Simulation summary

the reaction Ru(chd)* → Ru(cyclo[CH2CHCHCHCHCH])* + H* on Ru(10-15) precovered with 13.3 O per nm² (1.35 nm² cell, chd: 1,3-cyclohexadiene) was studied in rev-vdW-DF2 (remark: this method puts whole depositions too far uphill; the layer rearranges into a higher form than its reference, and a lower one may exist; the search may have missed a lower arrangement of the layer), where its reaction energy for separately adsorbed reactants and products equals 0.71 eV.